Simulation summary

| Crystal | Symmetry | Theory | VB1–VB2 splitting [eV] |
|---|---|---|---|
| ScY3Rb4S8 | R-3m | r2SCAN+rVV10 | 0.00 |